First-principles data

| Compound | Symmetry | Case | Functional | Result |
|---|---|---|---|---|
| Mg3S2Te | P-3m1, trigonal | -3% uniaxial strain parallel to [11-20] | HSE06 | calculated minimum direct band gap 1.512 eV; energy relative to the unstrained structure 6.780 meV/atom; uniaxial stress (+ tensile, − compressive) -3.668 GPa |
| Mg3PbSe2Te2 | Fmm2, orthorhombic | - | PBEsol | conduction-band effective mass 0.50 m_0 |
| SrNiPdGeSi | Pma2, orthorhombic | - | MACE-MPA-0 (machine-learned potential) | shear modulus (VRH average) 36.91 GPa; Hill-averaged Young's modulus 97.08 GPa; Poisson's ratio (Voigt–Reuss–Hill average) 0.315; isotropic aggregate VP 4.616 km/s; vt (polycrystal) 2.399 km/s; Debye temperature from elastic wave velocities 303.3 K |
| HfZrV6Ge4 | Amm2, orthorhombic | - | r2SCAN+D3(BJ) | calculated bandgap 0.00 eV |
| La2AsSe | P4/mmm, tetragonal | - | PET-OMat-S (machine-learned potential) | volume 29.0 Å3/atom |
| SrZnF4 | Cmcm, orthorhombic | - | PBEsol | ΔEf -3.07 eV per atom |
| cubic CuRh2O4 | - | - | HSE06 | calculated bandgap 0.00 eV |
| C7H10O5 | P21, monoclinic | - | r2SCAN+D3(BJ) | conduction-band effective mass 3.80 m_0 |
| KBa2O6I | R-3, rhombohedral | - | HLE16 | conduction-band effective mass 1.19 m_0 |
| Ti6P3Se4S2 | C2/m, monoclinic | - | r2SCAN+D3(BJ) | ΔEf -1.35 eV per atom |
| Ca2OS | I-42d, tetragonal | - | PET-MAD-S 1.6 (machine-learned potential) | volume 20.4 Å3/atom |
| Hf3Zr3FeSb2 | P-62m | - | HSE03+SOC | electronic DOS in a window of about ±0.2 eV centered on the Fermi energy 0.681 states/eV per atom |